## pristine Cu(111), ordered monolayer of the phosphonic acid C12H11O3P (R-PO(OH)2 → RPO3H* + ½ H2, R = biphenyl-4-yl), surface density 3.64 molecules per nm², 1 in each cell
BEEF-vdW on rev-vdW-DF2 geometries results
remark: this kind of calculation missed its lab check; such changes were mostly too negative
change in work function on coating: -0.85 eV

## HF + SiH(OH)(NH2)(SiH3) reaction yielding SiF(OH)(NH2)(SiH3) + H2 in water, undissociated species, c = 1 mol/L, pure H2O as implicit solvent only
LC-ωPBE-D3(BJ)/SMD//B3LYP-D4 results
remark: checked against only a few measurements; the continuum hydrates HF too weakly
Gibbs energy of reaction at 25 °C: -120.7 kJ/mol

## 8-formula-unit perovskite SrTiO3 cell containing 1 Ga and 1 Nb in place of Ti atoms, lowest-energy config. found, stress = 0, SG P1, pseudocubic a ≤ b ≤ c, single domain, 0 K, const. strain
DFT (LDA) results
remark: the same calculation in r2SCAN+rVV10 missed its lab check; functionals disagree over twofold along one direction; the cell is polar, so this may be a frozen ferroelectric's response; omits the quantum motion that keeps real SrTiO3 non-polar
mean static permittivity: 197
static permittivity along a: 145
static permittivity along b: 146
static permittivity along c: 300

## Y_Mo point defect in suspended monolayer 2H-MoTe2
r2SCAN+rVV10 results
remark: not checked against measurements
formation energy when neutral (from hcp Y and bcc Mo): -0.78 eV